crystal, space group, system, theory, remark, result
orthorhombic rhodium monosilicide, No. 62, Fe at the Si position (FeSi), RPBE on r²SCAN geometries, not checked against measurements, dissolution energy of Fe with elemental bulk Fe and Si as reference states 2.57 eV
tetragonal dititanium nitride, No. 136, "B interstitial defect (B_i), most stable configuration, B chemical potential from B2H6 (reactant) and H2 (product)", RPBE on rescaled r²SCAN geometries, not checked against measurements, solution energy without ZPE correction 0.73 eV; dissolution energy with r2SCAN zero-point correction 0.41 eV
orthorhombic titanium disilicide, No. 63, vanadium interstitial defect, r²SCAN, not checked against measurements, V defect formation energy (reference: elemental bulk V) 2.65 eV
cubic trimolybdenum silicide, No. 223, Ta at the Si position (TaSi), optB86b-vdW on r²SCAN geometries, not checked against measurements, dissolution energy of Ta with elemental bulk Ta and Si as reference states 1.87 eV
a-GeSe2, -, "one Kr atom, site of lowest insertion energy in one supercell, nearest atom of the unperturbed glass 1.89 Å from its center, tightest contact Kr–Se 3.53 Å", r²SCAN+rVV10, not checked against measurements; a learned potential made the glass; counted from a lower form of the glass, "dissolution energy (referenced to the free gas, negative if favorable) -0.17 eV; ZPE correction to E_sol 0.01 eV"
Ti2AlC, P63/mmc, "P trapped at a vacancy of Ti, P next to 5 Ti and 7 Al, one Al atom moved from its own site to a site of Ti, including the vacancy's formation, P taken from PH3 with release of H2, removed Ti referred to the pure element", r²SCAN+rVV10 on rescaled r²SCAN geometries, not checked against measurements, solution energy without ZPE correction 1.06 eV; dissolution energy with r2SCAN zero-point correction 0.85 eV
cubic Ru1 Ti1, No. 221, "Cd at the Ti position (CdTi), chemical potentials bounded by the elemental phases or spontaneous vacancy formation, competing compounds not considered", PBEsol on r²SCAN geometries, not checked against measurements; may not be converged with the cell's size, heat of solution of bulk cadmium at the Ru-rich limit 0.44 eV; heat of solution of bulk cadmium at the Ti-rich limit 1.95 eV
cubic Al1 Ir1, No. 221, "Br interstitial defect (Br_i), energetically preferred site, Br with 2 Al and 4 Ir neighbors, HBr as the Br source, H2 released", r²SCAN, "not checked against measurements; the real crystal is probably full of vacancies, unlike this ideal one; the small cell strains the interstitial, raising its energy", solution energy without ZPE correction 11.66 eV; heat of solution with zero-point correction 11.68 eV
Ta2N, P-31m, "Zn on Ta's site, rich limits set by the pure elements or spontaneous vacancies, ignoring other compounds", PBEsol on r²SCAN geometries, not checked against measurements, heat of solution of bulk zinc at the Ta-rich limit 2.38 eV; heat of solution of bulk zinc at the N-rich limit 0.79 eV
"interstitial Sc impurity in hydrogenated silicon nitride dielectric (amorphous SiN:H, [H] = 20 at.%)", -, "charge state q = 0, lowest-energy site per supercell, averaged over supercells", r²SCAN, not checked against measurements; the glass is a bond-switching model; the guest binds to a flaw of the glass in some cells, solution energy with respect to elemental bulk Sc -0.97 eV; E_sol vs. isolated Sc atom -4.98 eV
hexagonal vanadium aluminium carbide, No. 194, Ge at the Al position (Ge_Al), optB86b-vdW on r²SCAN geometries, not checked against measurements, dissolution energy of Ge with elemental bulk Ge and Al as reference states 0.01 eV
a-La2Si2O7, -, "one N2 molecule, site of lowest insertion energy in one supercell, nearest atom of the unperturbed glass 1.54 Å from its center, tightest contact N–La 2.73 Å", r²SCAN+rVV10, not checked against measurements; a learned potential made the glass; bonds of the glass change, "dissolution energy (referenced to the free gas, negative if favorable) 0.36 eV; ZPE correction to E_sol 0.06 eV"
interstitial Ti atom in fluorinated silicate glass (SiOF) containing 7% F, -, "charge state q = 0, lowest-energy site per supercell, averaged over supercells", r²SCAN, not checked against measurements; the glass is a bond-switching model, solution energy with respect to elemental bulk Ti 2.09 eV; E_sol vs. isolated Ti atom -2.55 eV
cubic Al1 Sc1, No. 221, Ta at the Al position (TaAl), optB86b-vdW on r²SCAN geometries, not checked against measurements, dissolution energy of Ta with elemental bulk Ta and Al as reference states 0.64 eV
cubic rhodium aluminide, No. 221, "La at the Al position (LaAl), chemical potentials bounded by the elemental phases or spontaneous vacancy formation, competing compounds not considered", r²SCAN, not checked against measurements, heat of solution of bulk lanthanum at the Rh-rich limit 1.71 eV; heat of solution of bulk lanthanum at the Al-rich limit 3.49 eV
hexagonal titanium diboride, No. 191, "Re at the Ti position (ReTi), chemical potentials bounded by the elemental phases or spontaneous vacancy formation, competing compounds not considered", r²SCAN, not checked against measurements; may not be converged with the cell's size, heat of solution of bulk rhenium at the Ti-rich limit 3.31 eV; heat of solution of bulk rhenium at the B-rich limit -0.06 eV